Nb$_{2}$Mn$_{3}$Fe [No. 5] | r2SCAN | net magnetic moment 0.00 μB per atom
HgAuF$_{4}$ [No. 2] | r2SCAN | formation energy -1.30 eV per atom
Li2Mn3Te4 [I-42m] | r²SCAN+rVV10 | volume 28.5 Å³ per atom
rocksalt ScSe | PBE | formation energy -1.59 eV per atom